Calculated properties

* Cu$_2$NiSn (space group F$\bar{4}$3m, No. 216): r²SCAN+rVV10 density 9.53 g/cm³, energy above competing phases 90 meV/atom, cohesive energy 4.19 eV/atom, states at Fermi level 0.36 per eV per atom
* TlAs (space group R$\bar{3}$m, No. 166): PBE density 8.42 g/cm³, energy above competing phases 21 meV/atom, cohesive energy 2.47 eV/atom, states at Fermi level 0.48 per eV per atom
* Rb2MgGeBr6 (space group Pc): r²SCAN+rVV10 density 3.97 g/cm³, energy above competing phases 23 meV/atom, cohesive energy 3.14 eV/atom
* BaPbSn (space group P3m1, No. 156): r²SCAN density 6.92 g/cm³, energy above competing phases 7 meV/atom, cohesive energy 3.37 eV/atom
* Th$_2$AlH$_5$ (space group I4/mcm, No. 140): r²SCAN+rVV10 density 8.65 g/cm³, energy above competing phases 156 meV/atom, cohesive energy 3.92 eV/atom, states at Fermi level 0.11 per eV per atom
* Sr2ZnGeN (space group P21/m): r²SCAN+rVV10 density 4.74 g/cm³, energy above competing phases 56 meV/atom, cohesive energy 3.56 eV/atom, states at Fermi level 0.40 per eV per atom
* Rh$_4$PbBi (space group F$\bar{4}$3m, No. 216): r²SCAN density 12.86 g/cm³, energy above competing phases 294 meV/atom, cohesive energy 4.30 eV/atom, states at Fermi level 0.81 per eV per atom
* AcOsN$_2$ (space group P4/mmm, No. 123): r²SCAN density 12.08 g/cm³, energy above competing phases -68 meV/atom, cohesive energy 6.12 eV/atom, states at Fermi level 0.29 per eV per atom
* CsCu2Ti2Te8 (space group Cm): r²SCAN+rVV10 density 5.74 g/cm³, energy above competing phases 1 meV/atom, cohesive energy 3.60 eV/atom, states at Fermi level 0.22 per eV per atom
* K$_2$Zr(PO$_4$)$_2$ (space group P$\bar{3}$, No. 147): r²SCAN density 2.85 g/cm³, energy above competing phases -22 meV/atom, cohesive energy 5.66 eV/atom
* CsGaO$_2$ (space group Cmc2$_1$, No. 36): r²SCAN density 4.54 g/cm³, energy above competing phases 18 meV/atom, cohesive energy 4.28 eV/atom
* ErB₂C₂ (space group P4/mbm): r²SCAN density 7.15 g/cm³, energy above competing phases -25 meV/atom, states at Fermi level 0.17 per eV per atom